Calculated properties

crystal; case; functional; remark; result
amorphous Al2O3; one Ar atom, at one cell's bottleneck, centred 2.03 Å from the nearest atom of the undisturbed glass, closest contact Ar to Al 2.37 Å; r2SCAN+rVV10; "a learned potential made the glass; bonds of the glass change; the gas only turns or shifts at the saddle"; "length of the hop over the barrier 0.5 Å; largest net move of an atom of the glass in the hop over the barrier 0.9 Å; barrier of that single hop from its shallower side (at coarser settings) 0.00 eV; barrier of that single hop from its deeper side (at coarser settings) 0.64 eV"
In-Ga-Zn oxide (amorphous, 1:1:4 metal atomic ratio); O atom (bonded to 1 In and 3 Zn at 1.97 to 2.17 Å), defect-free, melt-quenched sample 2; r2SCAN with semicore states; "such values missed their lab check; a learned potential made the glass"; quadrupole coupling C_Q of ¹⁷O -1.24 MHz
HCN(ads) → CN(ads) + H(ads) on IrAl(110) with mixed Al/Ir termination; -; harmonic transition-state theory on rev-vdW-DF2; this method missed its lab check on barriers; "log10 of the forward rate constant in s⁻¹ (200 °C) 4.8; log10 of the forward rate constant in s⁻¹ (300 °C) 6.3; log10 of the forward rate constant in s⁻¹ (400 °C) 7.4; log10 of the backward rate constant in s⁻¹ (300 °C, per site at unit coverages) 1.0; log10 of the reaction probability per collision from the gas (300 °C) -0.2"
bare Rh(111); MoCl5 adsorbed, 0.99 nm² cell, gas at 10 Pa; transition-state theory on optB88-vdW//r2SCAN+rVV10; "not checked against measurements; its electronic state is in doubt; r2SCAN+rVV10's magnetism here may be an artefact"; log10 of the equilibrium fractional coverage by the intact molecule, ignoring reactions (250 °C) 0.0
bare Mo(110); "I atom (bonded to Hf, and to 3 Mo of the surface; one of 3 alike) of intact adsorbed HfI4, coverage 0.89 per nm²"; PBEsol ΔSCF on r2SCAN+rVV10 geometries; "not checked against measurements; partly dissociated, with a bond stretched by over 18%"; core-level I 3d5/2 binding-energy shift (relative to I bonded to Hf in gaseous HfI4, after adding the adsorbate-free surface's work function) -1.04 eV
low-density amorphous InGaZnO4 (5.53 g/cm³); "Ga atom (bonded to 4 O; 2.54 Å from the defect) at interstitial H (charge -1; as H on metal; nearest metals Ga at 1.5 Å, Ga at 2.5 Å, Ga at 2.6 Å, Zn at 3.2 Å and Ga at 3.4 Å)"; LAK on r2SCAN geometries; "such values missed their lab check; a learned potential made the glass; usually not the lowest form at this charge; includes a lasting rearrangement of the glass; the sign means little, as η is near 1"; quadrupole coupling C_Q of ⁷¹Ga -19.4 MHz
rutile TiO2 supercell (8 formula units) containing 1 oxygen vacancy and 1 Mg substituting for Ti; coherent epitaxial (101) film on MoO2, most stable of the arrangements tested, P1 structure, in the ideal rutile frame; GGA-PBEsol; "the same calculation in PBEsol on the r2SCAN+rVV10 structure missed its lab check; for one orientation of the dopants"; "optical permittivity along a 5.57; optical permittivity along b 5.66; optical permittivity along c 6.63"
aqueous cleavage of the Sn-O bond of Sn(OH)3-OZn(OH)(H2O)2 (a cluster model of an oxide of In, Ga, Zn or Sn, such as IGZO or ITO) by water; hydrolysis in pure H₂O, 3 explicit waters in addition to the reactants; LC-ωPBE-D3(BJ)/SMD//B3LYP-D4; "this method missed its lab check; the metal has fewer neighbors than in many solids, so may react far more easily than its film; the metal may hold too few waters; ωB97M-V's barriers on metals are below measured ones; forms with a further bridge, which can be much lower, were left out"; "Gibbs energy barrier at 25 °C (largest rise from the reactants or any minimum reached first) 47.7 kJ/mol; log10 of the Eyring rate per bond in s⁻¹ (25 °C, in pure water) 4.4"